First-principles data

Calculations on Ni5V (F-43m) with HSE06 yield a cell volume per atom of 11.0 Å³/atom. Calculations on PtNiAl2 (Fm-3m) with SevenNet-0 (machine-learned potential) yield a formation energy from the elements of -0.84 eV per atom. With G0W0+BSE, we obtain for VSc2AsO8 (Amm2) ((001)-plane biaxial strain: +2.25%, cell clamped out of plane) an E_b^exc of the direct-exciton ground state of 1.290 eV, an E_opt (first bright exciton) of 4.470 eV, an optical reflectivity at a wavelength of 589 nm of 10.93 % and a refractive index at 589 nm of 1.988. With PBEsol, we obtain for Mg2AlSbN4 (Pmn21) an electron effective mass m* of 0.22 m0. With MVS, we obtain for PdCo4Mn3 (P-4m2) a net spin moment of 0.37 μB per atom. Calculations on Co6ZrGe4Si2 (P-6m2) ((0001)-plane biaxial strain: +3%, cell clamped out of plane) with r²SCAN yield a density of states within about 0.4 eV of the Fermi energy of 0.601 states/eV per atom, an E(ε) − E(0) of 26.81 meV per atom and an average of the two in-plane principal stresses (tension taken as positive) of 10.77 GPa. With LDA, we obtain for B1 plutonium antimonide (ε_biax = +0.75% in the (001) plane) a density of states within about 0.2 eV of the Fermi energy of 4.658 states/eV per atom, a mean magnitude of the group velocity on the Fermi surface of 0.606 10⁵ m/s, a spin polarization around the Fermi energy of 97.54 %, a maximum site-projected spin moment of 4.792 μ_B, an E(ε) − E(0) of 2.168 meV per atom and an average of the two in-plane principal stresses (tension taken as positive) of 1.443 GPa. In the lab, unstrained PuSb (NaCl type, Fm-3m) shows an ordered moment of 0.75 μB (for Pu, ferromagnetic phase). With PET-OMat-S (machine-learned potential), we obtain for PdZr4Si4 (C2/m) a cell volume per atom of 17.4 Å³/atom. With PBEsol, we obtain for V5Ge3 (P63/mcm) (-1.5% biaxial strain in the (0001) plane) a net spin moment of 0.10 μB per atom. With r2SCAN+rVV10, we obtain for InYb3C (Pm-3m) a density of states within about 0.2 eV of the Fermi energy of 1.387 states/eV per atom. Calculations on C10H8BrN3O2 (P21/m) (ε_biax = +2% in the (001) plane) with rVV10 (remark: doubtful: the k-points may have missed a band edge, or a crossing of bands) yield an orientationally averaged effective hole mass (harmonic average) of 5.150 m0. With HSE06+D3, we obtain for ordered InTe0.5Se0.5 (P-6m2) a calculated minimum vertical band gap of 0.719 eV.